Computed values

[HSE06] Ba₄OBr₆ [#186]: high-frequency relative permittivity = 3.26, refractive index n = 1.81, birefringence Δn = 0.005, reflectance in the transparent region below the gap = 0.082, electronic contribution to the polarizability = 37.2 Å³ per formula unit